- nitrogen on the oxygen site near the interface of SiO2 on polar-face GaN, depth 1.3 Å in a-SiO2 from interface 1 with the Ga face (0001) of GaN, site with 1 Ga and 1 Si neighbours: HSE06 hybrid DFT (remark: one site in one model; shallow levels aren't counted; includes a wider rearrangement of the stack) stable charge with the Fermi level at the VBM of GaN 3 e, stable charge with the Fermi level at the CBM of GaN -1 e
- surface reaction HCN* → CN* + H* over η2-CuAl(001) (Al/Cu termination, b < c < a setting): optB88-vdW//rev-vdW-DF2 (remark: the same calculation in rev-vdW-DF2 missed its lab check) activation barrier from the adsorbed reactant 0.68 eV, energy of the transition state relative to the gas-phase reactant -0.82 eV